First-principles data

F interstitial in amorphous InGaZnO4, charge state -1, F⁻ ion bound to Zn (1.99 Å), Zn (2.08 Å) and Zn (2.44 Å) by r²SCAN (remark: a learned potential made the glass) -> highest harmonic LVM wavenumber of the defect in a rigid host 383 cm-1, atoms-in-molecules (AIM) charge on that fluorine atom -0.80 e
chlorine substituting for oxygen in amorphous indium gallium oxide with In:Ga = 3:1, charge +1, as a chloride ion, with Cl bonded to In at 2.55 Å, In at 2.56 Å, In at 2.58 Å by r²SCAN (remark: a learned potential made the glass) -> highest harmonic LVM wavenumber of the defect in a rigid host 269 cm-1, atoms-in-molecules (AIM) charge on that chlorine atom -0.64 e